The (11-20) face of TaCoNiSi<sub>3</sub> (No. 160) (film thickness 5.8 Å) was studied in r²SCAN, where its avg. NN distance r<sub>NN</sub> equals 2.285 Å, its film thickness t from the outermost nuclear positions equals 4.022 Å and its minimum nearest-neighbour distance equals 2.242 Å.
A (100) film of BaSrAu4 (about 7 Å thick ({11-20} on the underlying hexagonal axes), with Cu for the outermost Au) was studied in PBEsol, where its avg. NN distance r<sub>NN</sub> equals 2.705 Å, its thickness d from the bottommost to the topmost atom equals 4.458 Å and its minimum distance d<sub>min</sub> from a substitution site to any atom in the rest of the slab equals 2.558 Å.
The (11-20) face of Y<sub>2</sub>Ni<sub>2</sub>Te (No. 187) (film thickness 8.0 Å) was studied in r²SCAN, where its avg. NN distance r<sub>NN</sub> equals 2.611 Å, its film thickness t from the outermost nuclear positions equals 6.593 Å and its minimum nearest-neighbour distance equals 2.242 Å.
The (11-20) face of Si<sub>3</sub>CGe<sub>2</sub> (No. 156) (film thickness 3.6 Å) was studied in r²SCAN, where its avg. NN distance r<sub>NN</sub> equals 2.066 Å, its film thickness t from the outermost nuclear positions equals 2.768 Å and its minimum nearest-neighbour distance equals 1.798 Å.
The (11-20) face of RbScHgBr<sub>6</sub> (No. 149) (film thickness 10.6 Å) was studied in HSE06, where its avg. NN distance r<sub>NN</sub> equals 2.658 Å, its film thickness t from the outermost nuclear positions equals 10.64 Å and its minimum nearest-neighbour distance equals 2.441 Å.
The (100) face of MgHg<sub>2</sub>Te<sub>3</sub> (No. 36) (film thickness 13.7 Å) was studied in HSE06, where its avg. NN distance r<sub>NN</sub> equals 2.785 Å, its film thickness t from the outermost nuclear positions equals 11.81 Å and its minimum nearest-neighbour distance equals 2.744 Å.
The (010) surface of MgPd2 (Pnma) (8.2 Å film) was studied in r²SCAN, where its avg. NN distance r<sub>NN</sub> equals 2.609 Å, its film thickness t from the outermost nuclear positions equals 6.359 Å and its minimum nearest-neighbour distance equals 2.563 Å.
Within HSE06, the (100) face of CsAlTe<sub>2</sub> (No. 140) (film thickness 13.5 Å) is found to have an avg. NN distance r<sub>NN</sub> of 2.884 Å, a film thickness t from the outermost nuclear positions of 11.97 Å and a minimum nearest-neighbour distance of 2.642 Å.
The (010) face of CaPtSi (No. 14) (film thickness 11.5 Å) was studied in r²SCAN, where its avg. NN distance r<sub>NN</sub> equals 2.535 Å, its film thickness t from the outermost nuclear positions equals 10.44 Å and its minimum nearest-neighbour distance equals 2.292 Å.
The (110) face of NiCuAl (No. 107) (film thickness 10.3 Å) was studied in r²SCAN, where its avg. NN distance r<sub>NN</sub> equals 2.422 Å, its film thickness t from the outermost nuclear positions equals 8.396 Å and its minimum nearest-neighbour distance equals 2.346 Å.
The (11-20) surface of Ba2AgAuAs2 (P-6m2) (9.1 Å film) was studied in r²SCAN, where its avg. NN distance r<sub>NN</sub> equals 2.773 Å, its film thickness t from the outermost nuclear positions equals 7.005 Å and its minimum nearest-neighbour distance equals 2.497 Å.
The (110) face of Y<sub>5</sub>Pd<sub>4</sub>In (No. 123) (film thickness 7.4 Å) was studied in r²SCAN, where its avg. NN distance r<sub>NN</sub> equals 2.950 Å, its film thickness t from the outermost nuclear positions equals 5.190 Å and its minimum nearest-neighbour distance equals 2.802 Å.
A sheet of Mo2SSe2Te (Cm) (1 layer) was studied in HSE06+D3, where its avg. NN distance r<sub>NN</sub> equals 2.474 Å, its thickness d from the bottommost to the topmost atom equals 3.572 Å, its unit cell dimension a equals 3.288 Å and its lattice parameter b equals 5.666 Å.
A nanosheet of TiSnSe<sub>4</sub> (No. 12) (thickness of 2 layers) was studied in rVV10, where its avg. NN distance r<sub>NN</sub> equals 2.623 Å, its thickness d from the bottommost to the topmost atom equals 9.341 Å and its average spacing between adjacent layers equals 6.120 Å.
Within r²SCAN, the (010) face of Ti<sub>2</sub>Ta<sub>4</sub>Nb (No. 2) (film thickness 18.3 Å) is found to have an avg. NN distance r<sub>NN</sub> of 2.750 Å, a film thickness t from the outermost nuclear positions of 17.05 Å and a minimum nearest-neighbour distance of 2.627 Å.
A (100) film of SrScIn (about 7 Å thick (on the ordered crystal's own axes), with Al for the outermost In) was studied in PBEsol, where its avg. NN distance r<sub>NN</sub> equals 2.996 Å, its thickness d from the bottommost to the topmost atom equals 4.613 Å and its minimum distance d<sub>min</sub> from a substitution site to any atom in the rest of the slab equals 2.752 Å.
Within r²SCAN, the (11-20) face of vanadium digermanide (No. 180) (film thickness 8.7 Å) is found to have an avg. NN distance r<sub>NN</sub> of 2.527 Å, a film thickness t from the outermost nuclear positions of 7.382 Å and a minimum nearest-neighbour distance of 2.489 Å.
The (101) face of Sc<sub>5</sub>Au<sub>4</sub>In (No. 123) (film thickness 9.9 Å) was studied in r²SCAN, where its avg. NN distance r<sub>NN</sub> equals 2.827 Å, its film thickness t from the outermost nuclear positions equals 9.220 Å and its minimum nearest-neighbour distance equals 2.751 Å.
Within PBEsol, the (110) face of FeAlO<sub>4</sub> (No. 109) (film thickness 8.7 Å) (remark: not the ground state) is found to have an avg. NN distance r<sub>NN</sub> of 1.774 Å, a film thickness t from the outermost nuclear positions of 8.405 Å and a minimum nearest-neighbour distance of 1.697 Å.
A (110) slab of ZrTiCoPd (≈8-Å-thick layer with the outermost Co substituted by Fe, indices in the ordered crystal's lattice basis) was studied in PBEsol, where its avg. NN distance r<sub>NN</sub> equals 2.509 Å, its thickness d from the bottommost to the topmost atom equals 6.386 Å and its minimum distance d<sub>min</sub> from a substitution site to any atom in the rest of the slab equals 2.306 Å.
Within r²SCAN, the (001) face of Pt<sub>2</sub>Cu (No. 62) (film thickness 8.1 Å) is found to have an avg. NN distance r<sub>NN</sub> of 2.589 Å, a film thickness t from the outermost nuclear positions of 6.484 Å and a minimum nearest-neighbour distance of 2.564 Å.
The (001) face of Hf<sub>4</sub>TiN<sub>5</sub> (No. 87) (film thickness 4.5 Å) was studied in r²SCAN, where its avg. NN distance r<sub>NN</sub> equals 2.176 Å, its film thickness t from the outermost nuclear positions equals 2.600 Å and its minimum nearest-neighbour distance equals 2.167 Å.
Within r²SCAN, the (100) face of Ca<sub>2</sub>Ir<sub>2</sub>Al<sub>3</sub> (No. 12) (film thickness 9.4 Å) is found to have an avg. NN distance r<sub>NN</sub> of 2.580 Å, a film thickness t from the outermost nuclear positions of 7.425 Å and a minimum nearest-neighbour distance of 2.453 Å.
The (001) face of Ti<sub>3</sub>Rh (No. 63) (film thickness 8.8 Å) was studied in r²SCAN, where its avg. NN distance r<sub>NN</sub> equals 2.592 Å, its film thickness t from the outermost nuclear positions equals 6.502 Å and its minimum nearest-neighbour distance equals 2.496 Å.
Within PBEsol, the (110) surface of FeCo2Pt5Ni2 (P4/mmm) (7.6 Å film) is found to have an avg. NN distance r<sub>NN</sub> of 2.545 Å, a film thickness t from the outermost nuclear positions of 5.630 Å and a minimum nearest-neighbour distance of 2.514 Å.
Within HSE06, the (11-20) face of MgLuAlO<sub>4</sub> (No. 160) (film thickness 6.7 Å) is found to have an avg. NN distance r<sub>NN</sub> of 1.898 Å, a film thickness t from the outermost nuclear positions of 5.229 Å and a minimum nearest-neighbour distance of 1.747 Å.
Within r²SCAN, the (010) face of PbSn<sub>5</sub>Se<sub>6</sub> (No. 12) (film thickness 6.3 Å) is found to have an avg. NN distance r<sub>NN</sub> of 2.908 Å, a film thickness t from the outermost nuclear positions of 4.053 Å and a minimum nearest-neighbour distance of 2.841 Å.
Within HSE06, the (001) face of yttrium(III) telluride (No. 70) (film thickness 6.4 Å) is found to have an avg. NN distance r<sub>NN</sub> of 2.974 Å, a film thickness t from the outermost nuclear positions of 4.387 Å and a minimum nearest-neighbour distance of 2.935 Å.
Within PBEsol, the (11-20) surface of Cr2WMoN4 (P-6m2) (7.0 Å film) (remark: doubtful) is found to have an avg. NN distance r<sub>NN</sub> of 1.974 Å, a film thickness t from the outermost nuclear positions of 5.568 Å and a minimum nearest-neighbour distance of 1.917 Å.
Within HSE06, the (001) surface of CuPtBiS3 (P212121) (18.7 Å film) is found to have an avg. NN distance r<sub>NN</sub> of 2.349 Å, a film thickness t from the outermost nuclear positions of 17.07 Å and a minimum nearest-neighbour distance of 2.224 Å.
The (001) face of ZrTiN (No. 12) (film thickness 4.9 Å) was studied in r²SCAN, where its avg. NN distance r<sub>NN</sub> equals 2.137 Å, its film thickness t from the outermost nuclear positions equals 2.658 Å and its minimum nearest-neighbour distance equals 2.113 Å.
Within PBEsol, a (11-20) slab of Sc<sub>2</sub>SnN (≈10-Å-thick layer with the outermost Sc substituted by Y, indices in the ordered crystal's lattice basis) is found to have an avg. NN distance r<sub>NN</sub> of 2.372 Å, a thickness d from the bottommost to the topmost atom of 8.509 Å and a minimum distance d<sub>min</sub> from a substitution site to any atom in the rest of the slab of 2.151 Å.